Calculated properties

A neutral Ba vacancy in Ba2Rh5Ge4 (Fmmm) (33-atom cell) was studied in HSE, where its average DOS within approximately ±0.4 eV of the Fermi level equals 0.305 states/eV per atom.